Calculated properties

At the PBEsol level, InAuAgBa2 in Imm2, #44 (+1.2% uniaxial strain along [010]) shows an average DOS within approximately ±0.2 eV of the Fermi level of 0.668 states/eV per atom, a strain-induced change in total energy of 0.446 meV per atom and a uniaxial normal stress (compression negative) of 0.436 GPa.
According to HSE06, Co4Ni4N in I4/mmm (+1.2% uniaxial strain along [001]) has an average DOS within approximately ±0.2 eV of the Fermi level of 0.351 states/eV per atom, a spin polarisation in the vicinity of the Fermi level of -41.98 % and a maximum local spin moment of 2.137 Bohr magnetons.
At the r²SCAN level, TaZrK2O6 in Fm-3m, #225 (+1.5% biaxial strain in the (001) plane) shows an average DOS within approximately ±0.2 eV of the Fermi level of 0.536 states/eV per atom, a strain-induced change in total energy of 7.558 meV per atom and an avg. in-plane stress (+ = tension) of 5.651 GPa.
According to mBEEF, Cu6Ir in R-3m, #166 has an average DOS within approximately ±0.2 eV of the Fermi level of 0.396 states/eV per atom.